Simulation summary

Calculations on the carbon-depositing step CCHC* → CHC* + C* on the (111) face of iridium with harmonic transition-state theory on RPBE//rev-vdW-DF2 yield a log10 of the forward rate constant in s⁻¹ at 200 °C of 0.9, a log10 of the forward rate constant in s⁻¹ at 300 °C of 3.2, a log10 of the forward rate constant in s⁻¹ at 400 °C of 4.8 and a log10(k_rev/s⁻¹) at 300 °C, per site at unit coverages of 3.4.
With HSE06, we obtain for an O atom (bonded to 3 Hf at 1.99 to 2.07 Å; 3.7 Å from the defect's centre; 3.3 Å into the amorphous HfO2 from the interface) at an O vacancy (charge 0; 5.5 Å into the amorphous HfO2 from the interface) in a stack of a-HfO2 on a-SiO2 (remark: one small model of the interface) a ground-state IAO charge of O of -0.69 e.